RuF₂⁻ formation by electron attachment to gas-phase RuF₂Cl with loss of a neutral chlorine atom
functional: B2GP-PLYP-D3(BJ)//ωB97X-D3(BJ)
remark: not checked against measurements
thermochemical threshold energy at 0 K: 0.38 eV